Simulation summary

Calculations on Fe3Pt3Sb2As (P-6) with DFT (r2SCAN) yield a net magnetic moment of 0.97 μB per atom.
With BLYP, we obtain for V4Co2Ni2Si3Ge (Fmm2) a net magnetic moment of 0.15 μB per atom.
Calculations on the manganese selenide(10-10) surface (P6_3/mmc) (13.1 Å film) with DFT (LDA) (remark: not the ground state) yield a net magnetic moment of 1.87 μB per atom.
With DFT (r2SCAN), we obtain for the beta-cobalt(001) surface (3.5 Å film) a net magnetic moment of 1.87 μB per atom.